Simulation summary

Al(CH3CH(CH2)CH3)2(CH2CHCH2) adsorbed on Al-terminated Ni2Al3(10-11) was studied in r²SCAN+rVV10//rev-vdW-DF2 (remark: the same calculation in rev-vdW-DF2 missed its lab check on binding energies; some starts fell apart, so it may be short-lived), where its harmonic free energy of adsorption at 10 Pa (200 °C) equals -1.06 eV, its harmonic free energy of adsorption at 10 Pa (300 °C) equals -0.75 eV and its harmonic free energy of adsorption at 10 Pa (400 °C) equals -0.43 eV.
SiFI3 adsorbed on Si-terminated ZrSi2(021) (axes c < a < b) was studied in rev-vdW-DF2 (remark: this method missed its lab check on binding energies; some starts fell apart, so it may be short-lived), where its harmonic free energy of adsorption at 10 Pa (200 °C) equals 0.49 eV, its harmonic free energy of adsorption at 10 Pa (300 °C) equals 0.75 eV and its harmonic free energy of adsorption at 10 Pa (400 °C) equals 1.01 eV.
cyclo[CH(SiH3)CHCHCHCH] adsorbed on Ni/Si-terminated NiSi(010) (axes b < a < c) was studied in r²SCAN+rVV10//rev-vdW-DF2 (remark: the same calculation in rev-vdW-DF2 missed its lab check on binding energies), where its harmonic free energy of adsorption at 10 Pa (200 °C) equals -1.65 eV, its harmonic free energy of adsorption at 10 Pa (300 °C) equals -1.32 eV and its harmonic free energy of adsorption at 10 Pa (400 °C) equals -1.00 eV.
Within RPBE//rev-vdW-DF2, N2 adsorbed on Al/Ru-terminated RuAl(110) (remark: the same calculation in rev-vdW-DF2 missed its lab check on binding energies) is found to have a harmonic free energy of adsorption at 10 Pa (200 °C) of 0.57 eV, a harmonic free energy of adsorption at 10 Pa (300 °C) of 0.79 eV and a harmonic free energy of adsorption at 10 Pa (400 °C) of 1.01 eV.
IrO2 adsorbed on Ir(100) was studied in RPBE//rev-vdW-DF2 (remark: the same calculation in rev-vdW-DF2 missed its lab check on binding energies), where its harmonic free energy of adsorption at 10 Pa (200 °C) equals -2.34 eV, its harmonic free energy of adsorption at 10 Pa (300 °C) equals -2.05 eV and its harmonic free energy of adsorption at 10 Pa (400 °C) equals -1.77 eV.
CH3I adsorbed on Al-terminated D023-ZrAl3(110) was studied in r²SCAN+rVV10//rev-vdW-DF2 (remark: the same calculation in rev-vdW-DF2 missed its lab check on binding energies), where its harmonic free energy of adsorption at 10 Pa (200 °C) equals 0.57 eV, its harmonic free energy of adsorption at 10 Pa (300 °C) equals 0.78 eV and its harmonic free energy of adsorption at 10 Pa (400 °C) equals 0.99 eV.
Within rev-vdW-DF2, cyclo[CH(SiI3)CHCHCHCH](ads) on Ti5Si3(0001), Si/Ti-terminated (remark: this method missed its lab check on binding energies; the program warned about an electronic state; some starts fell apart, so it may be short-lived) is found to have a harmonic free energy of adsorption at 10 Pa (200 °C) of -0.99 eV, a harmonic free energy of adsorption at 10 Pa (300 °C) of -0.67 eV and a harmonic free energy of adsorption at 10 Pa (400 °C) of -0.35 eV.
H2O/Rh(100) was studied in optB88-vdW//rev-vdW-DF2 (remark: the same calculation in rev-vdW-DF2 missed its lab check on binding energies), where its harmonic free energy of adsorption at 10 Pa (200 °C) equals 0.50 eV, its harmonic free energy of adsorption at 10 Pa (300 °C) equals 0.70 eV and its harmonic free energy of adsorption at 10 Pa (400 °C) equals 0.89 eV.